{"formula": "rhombohedral Ti3NbCo8", "sg": "R3m", "case": "(11-20)-plane biaxial strain: +3%", "xc": "DFT (PBEsol)", "remark": "doubtful", "density of states within about 0.4 eV of the Fermi level [states/eV per atom]": 1.522}
{"formula": "tetragonal Ba3HfPb2O9", "sg": "P4/mmm", "xc": "DFT (PBE)", "remark": "doubtful", "density of states within about 0.4 eV of the Fermi level [states/eV per atom]": 0.042}